Simulation summary

LC-ωPBE-D3(BJ)/SMD//B3LYP-D4 predicts that the aqueous cleavage of the Ti-O bond of Ti(OH)F2-OTi(OH)3 (a cluster model of TiO2) by HF2⁻ (3 further explicit waters, etchant at 1 mol/L, a path on which the metal first binds the new group) (remark: this method missed its lab check; the change with temperature is unreliable; the metal has fewer neighbors than in many solids, so may react far more easily than its film; the metal may hold too few waters; ωB97M-V's barriers on metals are below measured ones; forms with a further bridge, which can be much lower, were left out) has a log10 of the Eyring rate per bond in s⁻¹ (80 °C, 1 mol/L of etchant) of 3.8.